DFT results

When a (100) slab of tetragonal SnV$_{7}$ (space group I4/mmm) (film thickness 8.5 Å) is calculated with LDA, the DOS near E$_{F}$ (about ±0.2 eV) is 1.421 states/eV per atom.
We ran HSE12+SOC on a (101) slab of tetragonal indium bismuthide (space group P4/nmm) (film thickness 13.8 Å) (remark: doubtful) and found that its DOS near E$_{F}$ (about ±0.2 eV) is 0.236 states/eV per atom.
When a (10$\bar{1}$1) slab of trigonal AlMo$_{2}$ (space group P$\bar{3}$m1) (film thickness 4.4 Å) is calculated with r2SCAN, the DOS near E$_{F}$ (about ±0.2 eV) is 0.853 states/eV per atom.
When Ni2AgSn (space group Ama2) is calculated with rMS-RPBEl, the DOS near E$_{F}$ (about ±0.2 eV) is 0.645 states/eV per atom.
When a (110) slab of Heusler Cu$_{2}$GaSc (space group Fm$\bar{3}$m) (film thickness 6.5 Å) is calculated with r2SCAN, the DOS near E$_{F}$ (about ±0.2 eV) is 0.490 states/eV per atom.
When a (010) slab of monoclinic AuInPd$_{4}$ (space group C2/m) (film thickness 7.8 Å) is calculated with HSE06 (remark: doubtful), the DOS near E$_{F}$ (about ±0.2 eV) is 0.338 states/eV per atom.
When a (110) surface slab of IrNbTiV (≈13 Å thick, Ir → Ru substitution at the outermost Ir sites) is calculated with r2SCAN, the DOS near E$_{F}$ (about ±0.2 eV) is 0.865 states/eV per atom.
We ran r2SCAN+SOC on a (0001) slab of rhombohedral Au$_{2}$Mg$_{4}$Pd (space group R$\bar{3}$m) (film thickness 7.3 Å) (remark: doubtful) and found that its DOS near E$_{F}$ (about ±0.2 eV) is 0.381 states/eV per atom.
When a (110) slab of cubic In$_{2}$Ir (space group Fm$\bar{3}$m) (film thickness 11.2 Å) is calculated with PBEsol (remark: doubtful), the DOS near E$_{F}$ (about ±0.2 eV) is 0.458 states/eV per atom.
We ran PBEsol on ZrPtSi (space group P63mc) and found that its DOS near E$_{F}$ (about ±0.2 eV) is 0.250 states/eV per atom, its isotropic shear modulus μ (Hill approximation) is 77.35 GPa, its Young's modulus (Voigt–Reuss–Hill average) is 202.1 GPa, its single-crystal elastic constant C11 is 293.1 GPa, its single-crystal elastic constant C12 is 147.7 GPa and its single-crystal elastic constant C13 is 123.2 GPa.
When monoclinic Ag$_{6}$Au$_{2}$Mn (space group C2/m) is calculated with r2SCAN, the DOS near E$_{F}$ (about ±0.2 eV) is 0.299 states/eV per atom and the maximum site-projected spin moment is 4.411 μB.
When a (001) slab of tetragonal Rh$_{2}$Ru (space group I4/mmm) (film thickness 17.0 Å) is calculated with HISS, the DOS near E$_{F}$ (about ±0.2 eV) is 0.742 states/eV per atom.
We ran r2SCAN+D3(BJ)-ATM on a (0001) slab of hexagonal Mg$_{4}$Zn$_{3}$ (space group P6$_{3}$/m) (film thickness 4.6 Å) (remark: doubtful: the k-mesh, or the interpolation on it, may be too coarse) and found that its DOS near E$_{F}$ (about ±0.2 eV) is 0.250 states/eV per atom.
When a (110) surface slab of lanthanum monoxide (≈10 Å thick, La → Nd substitution at the outermost La sites) is calculated with r2SCAN, the DOS near E$_{F}$ (about ±0.2 eV) is 0.698 states/eV per atom, the spin polarisation in the vicinity of the Fermi level is 67.93 % and the maximum site-projected spin moment is 3.208 μB.
We ran rev-vdW-DF2 on a (110) slab of tetragonal Ag$_{8}$Y (space group I4/mmm) (film thickness 12.4 Å) and found that its DOS near E$_{F}$ (about ±0.2 eV) is 0.468 states/eV per atom.
When a (110) slab of tetragonal Ag$_{4}$CuLa$_{5}$ (space group P4/mmm) (film thickness 10.4 Å) is calculated with r2SCAN, the DOS near E$_{F}$ (about ±0.2 eV) is 0.992 states/eV per atom.